Simulation summary

GGA-PBEsol run on Cu diffusion along the Σ3 (112)[1-10] symmetric tilt grain boundary in fcc Al (remark: the same calculation in r2SCAN missed its lab check) finished: energy penalty for substitutional occupancy by Cu relative to its most stable state there = 0.00 eV, relative stability of the Cu_Al–V_Al pair (energy above the most stable Cu state there) = 0.39 eV, energy of the Cu interstitial/interstitialcy relative to the lowest-energy Cu configuration there = 0.04 eV